Task: estimate the r²SCAN result for a Hg-for-Tl substitution (HgTl) in Tl3TaS3Se (R3m) (1 of 12 replaced).
Answer: total magnetization of the cell 1 μ_B and maximum local spin moment 0.292 μ_B

Q: What does PBEsol give for a ScAsSe(001) slab (Pnma) (film thickness 9.0 Å)?
A: The surface energy γ is 0.80 J m⁻².

Task: estimate the MACE-MPA-0 (machine-learned potential) result for Fe8Co2Ni5Pt (I-42m) (intermediate defect pair).
Answer: pair association energy (negative favors association) -0.041 eV

Task: estimate the r²SCAN result for an YRhGe(110) slab (Pnma) (film thickness 3.6 Å).
Answer: WF 3.16 eV

Q: What does HSE06 give for an ordered Mg0.25Cd0.25Zn0.5Te(11-20) slab (R3m) (film thickness 8.8 Å)?
A: The average nearest-neighbour interatomic distance is 2.661 Å, the film thickness t from the outermost nuclear positions is 7.484 Å and the smallest interatomic separation is 2.598 Å.

Q: What does LDA give for dinickel silicide (Fm-3m)?
A: The calculated energy gap is 0.00 eV.
In experiments on Ni2Si (Pnma), the band gap is 0 eV (metallic, no gap).

Q: What does HSE06 give for a neutral Sc-site vacancy (VSc) in ordered ScGa2.5Al0.5 (Pbam) (supercell size: 32 atoms, reference: pure elements) (remark: doubtful: it includes the strain energy of another functional's geometry)?
A: The defect formation enthalpy ΔHf is 2.14 eV.

Q: What does LDA give for ScMo2Al4 (I4/mmm)?
A: The near-Fermi-level density of states (DOS, window half-width ≈ 0.2 eV) is 0.516 states/eV per atom.

Task: estimate the HSE06 result for the (10-10) surface of NaTl2CrCl6 (P-3m1) (17.9 Å film).
Answer: calculated energy gap 3.89 eV

Q: What does HSE06 give for Cu2NiO3 (Pmmn) (remark: not the ground state)?
A: The maximum local spin moment is 1.742 μ_B.

Task: estimate the r²SCAN result for a Ru-for-Fe substitution (RuFe) (8-fold site) in Fe5Al6 (C2/m) (1 of 15 replaced) (remark: doubtful: it relaxed to a cell whose proportions differ from the given one's by over 8%).
Answer: substitution energy -1.06 eV

Task: estimate the PBEsol+D3(BJ) result for a MgHg2Te3(010) slab (Imm2) (film thickness 13.8 Å).
Answer: CBM depth below vacuum 4.42 eV